N_O with an additional F near the a-SiO2/a-InGaZnO4 interface, model 2, 1.5 angstroms inside the InGaZnO4 (amorphous) from interface 1 by DFT (r2SCAN) (remark: one site in one model; an unsure charge correction; includes a wider rearrangement of the stack; not checked against measurements) -> energy to release F to an interstitial site 7.0 Å into amorphous InGaZnO4, Fermi level at the VBM of amorphous InGaZnO4 1.55 eV